{"formula": "Al1 Ga8 In2", "sg": "P4/mmm", "xc": "r²SCAN", "D(E_F) [per eV per atom]": 0.40}
{"formula": "Ga2 Mg1 Ru1 Sr1", "sg": "P4/mmm", "xc": "r²SCAN", "D(E_F) [per eV per atom]": 0.28}
{"formula": "Ag7 Al3", "sg": "Pm", "xc": "r²SCAN", "D(E_F) [per eV per atom]": 0.25}
{"formula": "SrCa2LaSe4", "sg": "P2/m", "xc": "r2SCAN+rVV10", "D(E_F) [per eV per atom]": 0.27}
{"formula": "Cu2 Sn7 Sr3", "sg": "Cmmm", "xc": "r²SCAN", "D(E_F) [per eV per atom]": 0.36}
{"formula": "Pd3 S2 Sn2", "sg": "I213", "xc": "r²SCAN", "D(E_F) [per eV per atom]": 0.35}
{"formula": "F1 Pu1 S1", "sg": "P4/nmm", "xc": "r²SCAN", "D(E_F) [per eV per atom]": 0.18}
{"formula": "Sc6 Te8 Y1", "sg": "Fm-3m", "xc": "r2SCAN+rVV10", "D(E_F) [per eV per atom]": 0.54}
{"formula": "Mg2 Ni1", "sg": "I4/mmm", "xc": "r²SCAN", "D(E_F) [per eV per atom]": 0.40}
{"formula": "Ni7 Sc1", "sg": "P-6m2", "xc": "r²SCAN", "D(E_F) [per eV per atom]": 1.31}
{"formula": "Al1 S8 Ti4", "sg": "F-43m", "xc": "r²SCAN", "D(E_F) [per eV per atom]": 0.19}
{"formula": "LaAl4", "sg": "I4/mmm", "xc": "r²SCAN", "D(E_F) [per eV per atom]": 0.50}
{"formula": "Ba2 S6 Sc1 Zr1", "sg": "P21/c", "xc": "r2SCAN+rVV10", "D(E_F) [per eV per atom]": 0.79}
{"formula": "Ca3 Cu1", "sg": "P4/mmm", "xc": "r²SCAN", "D(E_F) [per eV per atom]": 0.93}
{"formula": "Y5Ir3", "sg": "P63/mcm", "xc": "r²SCAN", "D(E_F) [per eV per atom]": 0.59}
{"formula": "Al2 La1 Mg3", "sg": "Immm", "xc": "r²SCAN", "D(E_F) [per eV per atom]": 0.24}
{"formula": "SrCa2LaCo", "sg": "P4/mmm", "xc": "r²SCAN", "D(E_F) [per eV per atom]": 0.56}
{"formula": "Ge1 Pb2 S5 Sn1", "sg": "Cmc21", "xc": "r2SCAN+rVV10", "D(E_F) [per eV per atom]": 0.039}
{"formula": "HfRhGa4", "sg": "Cmcm", "xc": "r²SCAN", "D(E_F) [per eV per atom]": 0.28}
{"formula": "Ag1 Au1 Nb2 Se4", "sg": "P-3m1", "xc": "r²SCAN", "D(E_F) [per eV per atom]": 0.13}
{"formula": "Au2 Pd6 Ti1", "sg": "Fmmm", "xc": "r²SCAN", "D(E_F) [per eV per atom]": 0.43}
{"formula": "Ru1 Ta4", "sg": "I4/m", "xc": "r²SCAN", "D(E_F) [per eV per atom]": 0.57}
{"formula": "Ca1 Ga4 Pd1 Rh2", "sg": "R-3m", "xc": "r²SCAN", "D(E_F) [per eV per atom]": 0.44}
{"formula": "Fe1 Mo1", "sg": "R-3m", "xc": "r²SCAN", "D(E_F) [per eV per atom]": 0.93}
{"formula": "Ti2Ir5AlB2", "sg": "P4/mbm", "xc": "r²SCAN", "D(E_F) [per eV per atom]": 0.41}
{"formula": "Pt1 Ru1 V2", "sg": "C2/m", "xc": "r²SCAN", "D(E_F) [per eV per atom]": 0.39}
{"formula": "Ag3 Ga1 La4", "sg": "P4/mmm", "xc": "r²SCAN", "D(E_F) [per eV per atom]": 0.70}
{"formula": "Hf4Ta2Ga3C3", "sg": "C2/c", "xc": "r²SCAN", "D(E_F) [per eV per atom]": 0.29}
{"formula": "Al1 Pt5 Sc4", "sg": "P4/mmm", "xc": "r²SCAN", "D(E_F) [per eV per atom]": 0.42}
{"formula": "As1 O1 Pd1 V1", "sg": "P4/nmm", "xc": "r²SCAN", "D(E_F) [per eV per atom]": 0.67}
{"formula": "Au3 Ga1 La3", "sg": "C2/m", "xc": "r²SCAN", "D(E_F) [per eV per atom]": 0.88}
{"formula": "Bi1 O6 Pt2", "sg": "P-31m", "xc": "r²SCAN", "D(E_F) [per eV per atom]": 0.23}